DFT results

rhombohedral AgLaO2 [#166], La-site Ce, 1/7 substitution
functional: PBE
calculated widest DOS gap near the Fermi level E_F: 2.867 eV
calculated E_LUMO − E_HOMO: 0.000 eV

PbCl2-type S2Th [#62]
functional: HSE03
calculated widest DOS gap near the Fermi level E_F: 1.651 eV
calculated E_LUMO − E_HOMO: 1.651 eV

tetragonal KLiN2Sn [#115]
functional: r2SCAN
calculated widest DOS gap near the Fermi level E_F: 0.871 eV
calculated E_LUMO − E_HOMO: 0.871 eV

orthorhombic GeO4Si [#20], neutral missing O atom (site 1 of 2), 24-atom host supercell
functional: HSE06@PBE
calculated widest DOS gap near the Fermi level E_F: 5.995 eV
calculated E_LUMO − E_HOMO: 5.995 eV